DFT results

At the SevenNet-l3i5 (machine-learned potential) level, LaRuFe2O6 (R3) shows an average volume per atom of 12.1 Å³/atom.

According to PET-MAD-S 1.6 (machine-learned potential), PbHgSeTe (R3m) (remark: without LO-TO splitting) has a highest optical phonon frequency at Γ of 123 cm⁻¹.

At the r²SCAN level, ordered RbTa0.5Nb0.5O3 (P4/mmm) shows an elastic stiffness coefficient c33 of 416.3 GPa, an elastic stiffness coefficient c44 of 115.3 GPa, a Voigt-Reuss-Hill Poisson ratio ν_VRH of 0.226, a longitudinal acoustic velocity (polycrystalline average) of 7.413 km s⁻¹, an isotropic aggregate VS of 4.412 km s⁻¹ and a Debye characteristic temperature from elastic data of 616.1 K.

According to GGA-PBEsol, CoPtSi2 (Pm) has an E_form of -0.72 eV atom⁻¹.

According to GGA-PBEsol, ordered Nb0.25Ta0.75O2 (C2/m) has a frequency of the lowest Γ-point optical mode (negative values denote imaginary frequencies) of -121.5 cm⁻¹.

At the r²SCAN level, SnWS4 (P-6m2) (remark: doubtful: it includes the strain energy of another functional's geometry) shows an E_form of -0.45 eV atom⁻¹.

According to LDA, ReSeTe (P-3m1) (remark: doubtful: it relaxed to a cell whose proportions differ from the given one's by over 8%) has a DOS within ~0.2 eV of EF of 0.737 states/eV per atom and a largest on-site spin moment of 0.000 μB.

According to MACE-MPA-0 (machine-learned potential), Hf3Cr2Al3 (P6_3/mcm) has a frequency of the lowest Γ-point optical mode (negative values denote imaginary frequencies) of -65.69 cm⁻¹.

According to PET-OMAD-S (machine-learned potential), a sheet of WMoS4 (-1% biaxial strain in its plane) has a frequency of the lowest Γ-point optical mode (negative values denote imaginary frequencies) of 141.5 cm⁻¹.

According to Stillinger-Weber (force field), ordered CdS0.5Se0.25Te0.25 (R3m) (-1% (0001) biaxial strain) has an energy difference ΔE with respect to the unstrained lattice of 1.844 meV per atom and a mean in-plane stress σ∥ (positive = tensile) of -1.107 GPa.

According to GGA-PBEsol, CaLa2SnO6 (R-3) (under 3 GPa) has a low-frequency dielectric constant of 29.8.

According to revPBE, hcp Rh (P6_3/mmc) (uniaxial strain ε = -0.5% along [0001]) has a DOS within ~0.2 eV of EF of 1.746 states/eV per atom.